DFT results

With r2SCAN, we obtain for Ga-site Fe (site 1 of 2) in GaAl2N2As (space group P1) (1 in 8) a D(E) averaged from about 0.4 eV below to about 0.4 eV above EF of 0.067 states/eV per atom, a spin polarization ratio near the Fermi energy of -11.87 %, a total magnetization of the cell of 3.666 Bohr magnetons and a maximum site-projected spin moment of 3.249 Bohr magnetons.

With HISS, we obtain for Au3Bi5Sb (space group P31m) a D(E) averaged from about 0.4 eV below to about 0.4 eV above EF of 0.425 states/eV per atom.

With r2SCAN, we obtain for a neutral Pt vacancy in Pt2CuZn (space group R-3m) (36-atom cell) a D(E) averaged from about 0.4 eV below to about 0.4 eV above EF of 0.447 states/eV per atom.

Calculations on Si-site Mn in A15 Cr3Si (1 in 8) with r2SCAN+rVV10 yield a D(E) averaged from about 0.4 eV below to about 0.4 eV above EF of 0.669 states/eV per atom, a spin polarization ratio near the Fermi energy of 1.77 %, a total magnetization of the cell of 2.769 Bohr magnetons and a maximum site-projected spin moment of 2.692 Bohr magnetons.

With r2SCAN, we obtain for a neutral Sc-on-Ti antisite in Mg2ScTi3S8 (space group R-3m) (28-atom cell) a D(E) averaged from about 0.4 eV below to about 0.4 eV above EF of 0.610 states/eV per atom.

With r2SCAN+rVV10+SOC, we obtain for MgAg2Zn (space group Fm-3m) a D(E) averaged from about 0.4 eV below to about 0.4 eV above EF of 0.262 states/eV per atom.

Calculations on a neutral C vacancy (next to 3 Si and 1 W) in WTiSi3C5 (space group P3m1) (40-atom cell) with r2SCAN+SOC yield a D(E) averaged from about 0.4 eV below to about 0.4 eV above EF of 0.257 states/eV per atom.

Calculations on a neutral Pd vacancy in BaIr2PdGa4 (space group R-3m) (32-atom cell) with HSE06 yield a D(E) averaged from about 0.4 eV below to about 0.4 eV above EF of 0.323 states/eV per atom.

With HSE06+D3(BJ), we obtain for a neutral S vacancy (next to 3 Sn) in NbSn2S4Se2 (space group C2/m) (27-atom cell) a D(E) averaged from about 0.4 eV below to about 0.4 eV above EF of 0.168 states/eV per atom.

Calculations on Si5C (space group P2/m) with GFN1-xTB (tight binding) yield a D(E) averaged from about 0.4 eV below to about 0.4 eV above EF of 0.182 states/eV per atom.

With PBEsol, we obtain for Y-site Lu (15-fold site) in Mn5Si3-type Y5Si3 (1 in 20) a D(E) averaged from about 0.4 eV below to about 0.4 eV above EF of 0.673 states/eV per atom.

Calculations on Sr-site Rb in orthorhombic SrCuO2 (12.5% Rb) with PBEsol yield a D(E) averaged from about 0.4 eV below to about 0.4 eV above EF of 0.168 states/eV per atom.

With HSE06, we obtain for Zr3ON (space group R3c) a D(E) averaged from about 0.4 eV below to about 0.4 eV above EF of 0.327 states/eV per atom.

With HSE06, we obtain for Al-site Ge in FeAl2B2 (space group P4/mbm) (1 in 16) (remark: doubtful: the cell isn't fully relaxed) a D(E) averaged from about 0.4 eV below to about 0.4 eV above EF of 0.183 states/eV per atom, a spin polarization ratio near the Fermi energy of -17.88 %, a total magnetization of the cell of 9.309 Bohr magnetons and a maximum site-projected spin moment of 1.637 Bohr magnetons.

Calculations on N-site P (site 5 of 5) in Hf4Zr3C2N5 (space group I4mm) (20% P) with HSEsol yield a D(E) averaged from about 0.4 eV below to about 0.4 eV above EF of 0.227 states/eV per atom.

With r2SCAN, we obtain for a neutral Mg vacancy in MgSc2In (space group Cmcm) (32-atom cell) a D(E) averaged from about 0.4 eV below to about 0.4 eV above EF of 0.771 states/eV per atom.

With PBEsol, we obtain for Pt-site Al in A15 V3Pt (space group Pm-3n) (25% Al) a D(E) averaged from about 0.4 eV below to about 0.4 eV above EF of 1.066 states/eV per atom.

Calculations on Ni-site Au (6-fold site) in HfNiAl (space group P-62m) (1 in 9) with PBEsol yield a D(E) averaged from about 0.4 eV below to about 0.4 eV above EF of 0.471 states/eV per atom.

Calculations on Hf-site vanadium (14-fold site) in Hf4NiGe4 (space group C2/m) (1 in 12) with optB88-vdW yield a D(E) averaged from about 0.4 eV below to about 0.4 eV above EF of 0.460 states/eV per atom.

With HSE06, we obtain for C substituting for N (site 2 of 4) in Ta2WMo3N4 (space group P4mm) (1 in 16) a D(E) averaged from about 0.4 eV below to about 0.4 eV above EF of 0.221 states/eV per atom.

With PBEsol, we obtain for Se-site P in Sc2SeS (space group P63/mmc) (1 in 8) a D(E) averaged from about 0.4 eV below to about 0.4 eV above EF of 0.362 states/eV per atom.

With r2SCAN, we obtain for A15 Nb3Sn (space group Pm-3n) a D(E) averaged from about 0.4 eV below to about 0.4 eV above EF of 1.105 states/eV per atom.

With vdW-DF, we obtain for a neutral Pd vacancy (8-fold site) in Hf3TiPd2 (space group P4mm) (24-atom cell) a D(E) averaged from about 0.4 eV below to about 0.4 eV above EF of 0.770 states/eV per atom.

With PBEsol, we obtain for a neutral Co vacancy in PrCo2Si2 (space group I4/mmm) (25-atom cell) a D(E) averaged from about 0.4 eV below to about 0.4 eV above EF of 1.779 states/eV per atom, a spin polarization ratio near the Fermi energy of 58.05 %, a total magnetization of the cell of 8.744 Bohr magnetons and a maximum site-projected spin moment of 1.865 Bohr magnetons.